{"formula": "MgSn2Zn3S3Se3", "sg": "P31m", "xc": "DFT (PBE)", "remark": "doubtful: the cell and its end members may not have kept one structure", "mixing enthalpy with respect to P3m1 MgZnSSe and P3m1 SnZnSSe [meV/atom]": 64.41}